DFT results

alpha-quartz SiO2 (P3221), F on O's site next to Ge on Si's site, charge 0, spin 1/2, about C1 symmetry, nucleus: F with 1 Si at 1.58 Å, part of the defect, 2.93 Å from the atom with the most spin / PBEsol on HSE06 geometries (remark: in a test radical the isotropic part was over 25% off the all-electron value) / isotropic ¹⁹F hyperfine coupling a: 12.7 MHz / axial ¹⁹F hyperfine coupling b (A∥ = a + 2b): 1.61 MHz
4H-SiC (P63mc, No. 186), fluorine replacing carbon complexed with a nitrogen interstitial (F_C–N_i), 4H polytype, charge +1, spin 1/2, on the hexagonal site of C, about Cs symmetry, nucleus: F with 1 Si at 1.62 Å, part of the defect, 1.96 Å from the atom with the most spin / DD-PBE0 on HSE06 geometries (remark: a lower, rearranged state exists) / isotropic ¹⁹F hyperfine coupling a: 506 MHz / axial ¹⁹F hyperfine coupling b (A∥ = a + 2b): 173 MHz / net spin on the atom (in its Voronoi cell): 0.087 electrons
diamond-cubic Ge (Fd-3m), vacancy of Ge next to interstitial F, at the measured lattice, charge -2, spin 1/2, about C1 symmetry, nucleus: F with 1 Ge at 1.80 Å, part of the defect, 2.6 Å from the atom with the most spin / DD-PBE0 on HSE06 geometries (remark: probably depends on the cell's size; sensitive to the k-mesh) / isotropic ¹⁹F hyperfine coupling a: 20.3 MHz / axial ¹⁹F hyperfine coupling b (A∥ = a + 2b): 16.2 MHz / net spin on the atom (in its Voronoi cell): 0.020 electrons
HfO2 (Pca21), F on O's site, charge 0, spin 1/2, on the O site with 3 Hf at a mean 2.10 Å, about C1 symmetry, nucleus: F with 3 Hf at 2.19 to 2.28 Å and 1 O at 2.49 Å, part of the defect, 2.19 Å from the atom with the most spin / PBEsol on HSE06 geometries (remark: this charge is never the stable one; the electron may be partly the host's own; in a test radical the isotropic part was over 25% off the all-electron value) / isotropic ¹⁹F hyperfine coupling a: -3.55 MHz / axial ¹⁹F hyperfine coupling b (A∥ = a + 2b): 3.01 MHz
alpha-Al2O3 (R-3c), F on O's site next to interstitial H, charge -1, spin 1/2, about C1 symmetry, nucleus: F with 2 Al at 1.82 to 1.95 Å and 1 H at 2.00 Å, part of the defect, 2.87 Å from the atom with the most spin / PBEsol on HSE06 geometries (remark: this charge is never the stable one; in a test radical the isotropic part was over 25% off the all-electron value) / isotropic ¹⁹F hyperfine coupling a: 283 MHz / axial ¹⁹F hyperfine coupling b (A∥ = a + 2b): 78.2 MHz
Si2N2O (Cmc21, No. 36), fluorine replacing oxygen complexed with a silicon-site vacancy (F_O–V_Si), charge -2, spin 1/2, about C1 symmetry, nucleus: F with 1 Si at 1.58 Å, part of the defect, 3.0 Å from the atom with the most spin / DD-PBE0 on HSE06 geometries / isotropic ¹⁹F hyperfine coupling a: -5.84 MHz / axial ¹⁹F hyperfine coupling b (A∥ = a + 2b): 3.85 MHz / net spin on the atom (in its Voronoi cell): 0.001 electrons
InGaZnO4 (P2/m, No. 10), fluorine interstitial complexed with a fluorine interstitial (F_i–F_i), Ga and Zn ordered in rows, charge -1, spin 1/2, about Cs symmetry, nucleus: F with 1 Ga at 1.89 Å and 1 Zn at 1.99 Å, part of the defect, 2.61 Å from the atom with the most spin, mean of 2 alike / HSE06 (remark: this charge is never the stable one; in a test radical the isotropic part was over 25% off the all-electron value) / isotropic ¹⁹F hyperfine coupling a: -9.69 MHz / axial ¹⁹F hyperfine coupling b (A∥ = a + 2b): 8.31 MHz
bixbyite In2O3 (Ia-3, No. 206), fluorine replacing oxygen complexed with a fluorine interstitial (F_O–F_i), charge +1, spin 1/2, about C1 symmetry, nucleus: F with 3 In at 2.16 to 2.31 Å, 1 O at 2.39 Å and 1 F at 2.41 Å, part of the defect, 2.39 Å from the atom with the most spin / r2SCAN on HSE06 geometries (remark: in a test radical the isotropic part was over 25% off the all-electron value) / isotropic ¹⁹F hyperfine coupling a: 24.8 MHz / axial ¹⁹F hyperfine coupling b (A∥ = a + 2b): 68.0 MHz
wurtzite GaN (P63mc), interstitial F next to interstitial F, charge -1, spin 1/2, about Cs symmetry, nucleus: F with 1 Ga at 1.92 Å, part of the defect, 2.28 Å from the atom with the most spin, mean of 2 alike / r2SCAN on HSE06 geometries (remark: in a test radical the isotropic part was over 25% off the all-electron value) / isotropic ¹⁹F hyperfine coupling a: 148 MHz / axial ¹⁹F hyperfine coupling b (A∥ = a + 2b): 74.7 MHz
monoclinic ZrO2, fluorine interstitial complexed with a hydrogen interstitial (F_i–H_i), charge +1, spin 1/2, about C1 symmetry, nucleus: F with 2 O at 2.14 to 2.31 Å and 3 Zr at 2.25 to 2.47 Å, part of the defect, 2.14 Å from the atom with the most spin / HSE06 (remark: in a test radical the isotropic part was over 25% off the all-electron value) / isotropic ¹⁹F hyperfine coupling a: 314 MHz / axial ¹⁹F hyperfine coupling b (A∥ = a + 2b): 151 MHz
zinc blende SiGe, fluorine interstitial (F_i), an ordered alloy, charge 0, spin 1/2, about Cs symmetry, nucleus: F with 1 Si at 1.64 Å, part of the defect, 2.2 Å from the atom with the most spin / r2SCAN on HSE06 geometries (remark: this charge is never the stable one; in a test radical the isotropic part was over 25% off the all-electron value) / isotropic ¹⁹F hyperfine coupling a: 427 MHz / axial ¹⁹F hyperfine coupling b (A∥ = a + 2b): 15.3 MHz
diamond (C), fluorine substitutional (F_C), charge -1, spin 1, about C3v symmetry, nucleus: F with 1 C at 1.33 Å, part of the defect, 2.02 Å from the atom with the most spin / HSE06 (remark: in a test radical the isotropic part was over 25% off the all-electron value) / isotropic ¹⁹F hyperfine coupling a: -80.4 MHz / axial ¹⁹F hyperfine coupling b (A∥ = a + 2b): -49.1 MHz